Computed values

Ca2PI (space group R-3m) was studied in PET-OMAD-S (machine-learned potential), where its VRH shear modulus G equals 21.21 GPa, its aggregate Young's modulus Y (VRH) equals 52.62 GPa, its elastic constant C11 equals 70.61 GPa, its elastic constant C12 equals 19.38 GPa, its elastic constant C13 equals 19.15 GPa and its elastic constant C33 equals 50.75 GPa.